Pd6CuAl2 (Fmmm), (001) surface, 6.1 Å film by PBEsol => work function 4.9 eV
Ag4Cu (C2/c), (001)-oriented surface, 9.2 Å film by HSE06 => work function 4.4 eV
C2Hf3 (R-3m), (11-20)-oriented surface, 6.5 Å film by HISS => work function 3.2 eV
IrLi2Na2O4 (C2/m), (001)-oriented surface, 12.0 Å film by r²SCAN+rVV10 => work function 2.6 eV
BaCuIr (C2/m), (100)-oriented surface, 15.9 Å film by PBEsol => work function 2.6 eV
TaMoS3Se (Cm), sheet, 3 layers by HSE06+D3(BJ) (remark: doubtful) => work function 6.0 eV
GaPt2Sc2, thin film exposing the (100) face, about 8 Å thick (on the ordered crystal's own axes), with In for the outermost Ga by HSE12s+SOC => work function 4.4 eV
Ca3Pt4Si2 (C2/m), (010)-oriented surface, 4.2 Å film by rMS-RPBEl => work function 3.2 eV
IrSeSn (P2_1/c), (001)-oriented surface, 8.9 Å film by N12-SX (remark: doubtful) => work function 4.8 eV
Co2Ni3Pt2 (C2/m), (100)-oriented surface, 4.0 Å film by PBEsol => work function 4.9 eV
InZn3, thin film exposing the (001) face, about 8 Å thick, with Al for the outermost In by HSE06 => work function 4.1 eV
B1 neptunium monotelluride, (110)-oriented surface, 10.8 Å film by r²SCAN+SOC => work function 3.0 eV
PtS2, Fe substituting for Pt in a sheet, 25% Fe by r²SCAN => work function 5.9 eV
AgSr2 (Pnma), (100)-oriented surface, 8.8 Å film by PBEsol => work function 2.8 eV
Sc3CoIn2 (P4/mmm), (110) surface, 9.0 Å film by PBEsol => work function 3.9 eV
MgN6Ti5 (C2/m), (010)-oriented surface, 13.4 Å film by HSE12s => work function 3.2 eV
Br6Cs2Ta (P-3m1), (0001)-oriented surface, 12.5 Å film by r²SCAN+SOC => work function 3.5 eV
Ag5Au6Cu (Immm), (001)-oriented surface, 12.1 Å film by PBEsol => work function 4.7 eV
TaNi2Ga (Fm-3m), (110) surface, 10.4 Å film by LDA => work function 4.8 eV
PtV2 (I4/mmm), (110)-oriented surface, 9.3 Å film by r²SCAN => work function 4.5 eV
Ag4AlLa5 (P4/mmm), (101)-oriented surface, 11.0 Å film by LDA => work function 3.4 eV
Ag3Pt, thin film exposing the (11-20) face, about 8 Å thick ({110} on the underlying cubic axes), with Mg for the outermost Ag by HSEsol => work function 3.6 eV
LiMgPdSn-type CoCrFeGe, (110)-oriented surface, 6.0 Å film by PBEsol (remark: doubtful) => work function 4.7 eV
Ti3MoGa2 (Cmmm), (010) surface, 12.9 Å film by r²SCAN => work function 4.3 eV